Calculated properties

[binary-encounter-Bethe (BEB) theory on G0W0 levels//ωB97X-D3(BJ)] gaseous SiMe3(NH2), name: aminotrimethylsilane (remark: not checked against measurements): total electron-impact ionization cross section at 10 eV = 0.0614 Å², total electron-impact ionization cross section at 12 eV = 0.527 Å², total electron-impact ionization cross section at 15 eV = 2.09 Å², total electron-impact ionization cross section at 20 eV = 5.88 Å², total electron-impact ionization cross section at 30 eV = 11.2 Å², total electron-impact ionization cross section at 50 eV = 15.3 Å²
[binary-encounter-Bethe (BEB) theory on G0W0 levels//ωB97X-D3(BJ)] gaseous GaCl(OEt), name: chloro(ethoxo)gallium (remark: not checked against measurements): total electron-impact ionization cross section at 10 eV = 0.102 Å², total electron-impact ionization cross section at 12 eV = 0.476 Å², total electron-impact ionization cross section at 15 eV = 2.02 Å², total electron-impact ionization cross section at 20 eV = 5.12 Å², total electron-impact ionization cross section at 30 eV = 9.44 Å², total electron-impact ionization cross section at 50 eV = 13.1 Å²
[binary-encounter-Bethe (BEB) theory on G0W0 levels//ωB97X-D3(BJ)] gaseous CuCl(PH3), name: chloro(phosphine)copper (remark: not checked against measurements): total electron-impact ionization cross section at 10 eV = 0.118 Å², total electron-impact ionization cross section at 12 eV = 0.771 Å², total electron-impact ionization cross section at 15 eV = 1.97 Å², total electron-impact ionization cross section at 20 eV = 4.18 Å², total electron-impact ionization cross section at 30 eV = 7.46 Å², total electron-impact ionization cross section at 50 eV = 10.4 Å²
[binary-encounter-Bethe (BEB) theory on G0W0 levels//ωB97X-D3(BJ)] gaseous PH2(hmds), name: (bis(trimethylsilyl)amino)phosphine (remark: not checked against measurements): total electron-impact ionization cross section at 10 eV = 0.279 Å², total electron-impact ionization cross section at 12 eV = 1.43 Å², total electron-impact ionization cross section at 15 eV = 4.89 Å², total electron-impact ionization cross section at 20 eV = 12.9 Å², total electron-impact ionization cross section at 30 eV = 23.8 Å², total electron-impact ionization cross section at 50 eV = 31.8 Å²
[binary-encounter-Bethe (BEB) theory on G0W0 levels//ωB97X-D3(BJ)] gaseous MoCl2(NH2), name: amidodichloromolybdenum (remark: not checked against measurements): total electron-impact ionization cross section at 10 eV = 0.176 Å², total electron-impact ionization cross section at 12 eV = 0.765 Å², total electron-impact ionization cross section at 15 eV = 3.06 Å², total electron-impact ionization cross section at 20 eV = 6.72 Å², total electron-impact ionization cross section at 30 eV = 11.3 Å², total electron-impact ionization cross section at 50 eV = 14.8 Å²
[binary-encounter-Bethe (BEB) theory on G0W0 levels//ωB97X-D3(BJ)] gaseous Ge(SMe)4, name: tetrakis(methanethiolato)germane (remark: not checked against measurements): total electron-impact ionization cross section at 10 eV = 0.738 Å², total electron-impact ionization cross section at 12 eV = 2.95 Å², total electron-impact ionization cross section at 15 eV = 7.21 Å², total electron-impact ionization cross section at 20 eV = 15.0 Å², total electron-impact ionization cross section at 30 eV = 25.3 Å², total electron-impact ionization cross section at 50 eV = 32.2 Å²
[binary-encounter-Bethe (BEB) theory on G0W0 levels//ωB97X-D3(BJ)] gaseous AsMe3, name: trimethylarsine (remark: not checked against measurements): total electron-impact ionization cross section at 10 eV = 0.302 Å², total electron-impact ionization cross section at 12 eV = 0.973 Å², total electron-impact ionization cross section at 15 eV = 2.49 Å², total electron-impact ionization cross section at 20 eV = 5.91 Å², total electron-impact ionization cross section at 30 eV = 10.5 Å², total electron-impact ionization cross section at 50 eV = 13.8 Å²
[binary-encounter-Bethe (BEB) theory on G0W0 levels//ωB97X-D3(BJ)] gaseous Ga(CF3)2, name: bis(trifluoromethyl)gallium (remark: not checked against measurements): total electron-impact ionization cross section at 10 eV = 0.0487 Å², total electron-impact ionization cross section at 12 eV = 0.225 Å², total electron-impact ionization cross section at 15 eV = 0.619 Å², total electron-impact ionization cross section at 20 eV = 2.19 Å², total electron-impact ionization cross section at 30 eV = 5.99 Å², total electron-impact ionization cross section at 50 eV = 10.3 Å²
[binary-encounter-Bethe (BEB) theory on G0W0 levels//ωB97X-D3(BJ)] gaseous SbH2(NH2), name: amidodihydridoantimony (remark: not checked against measurements): total electron-impact ionization cross section at 10 eV = 0.0766 Å², total electron-impact ionization cross section at 12 eV = 0.762 Å², total electron-impact ionization cross section at 15 eV = 2.09 Å², total electron-impact ionization cross section at 20 eV = 4.14 Å², total electron-impact ionization cross section at 30 eV = 6.75 Å², total electron-impact ionization cross section at 50 eV = 8.41 Å²